Simulation summary

Within r2SCAN+rVV10, Cs2NaInI6 (space group Fm-3m, no. 225) is found to have a mean atomic volume of 42.8 A^3/atom. C14 NbMn2 was studied in DFT (r2SCAN), where its maximum on-site magnetic moment equals 2.98 μ_B, its Js equals 0.00 T and its abs((N_↑ − N_↓)/(N_↑ + N_↓)) at EF equals 0.0 %. Cu2SiTe3 (space group Imm2, no. 44) was studied in r2SCAN+rVV10, where its mean atomic volume equals 25.6 A^3/atom. Within r2SCAN+rVV10, Li2PtSn (space group F-43m, no. 216) is found to have a ρ_calc of 8.78 g/cm³, an energy relative to the most stable decomposition products of -59 meV per atom, a cohesive energy Ec of 3.88 eV per atom and a density of states at the Fermi level of 0.32 per eV per atom.